We ran r²SCAN+rVV10 on α-arsenic telluride [C2/m] (at 300 K) and found that its median group velocity vg of the heat carriers in the most thermally resistive direction is 1.0 km s⁻¹ and its median relaxation time of heat-carrying phonons along the lowest-κ direction is 23 ps.